Compound	Symmetry	Case	Method	Remark	Result
A7 Sb	-	-	DFT (LDA)	doubtful: the k-mesh, or the interpolation on it, may be too coarse	density of states within about 0.2 eV of the Fermi level 0.084 states/eV per atom
tantalum niobium phosphide (TaNbP₂)	Cm	-	PET-MAD-S 1.6 (machine-learned potential)	-	volume 15.9 Å³ per atom
intermetallic CaCdCo₅Zn₅	P3m1	-	MACE-MPA-0 (machine-learned potential)	-	bulk modulus 91 GPa
Mn₂Sb₂O₅	P3̄m1	P = 3 GPa	optB88-vdW	-	largest spin moment on one atom 4.498 μB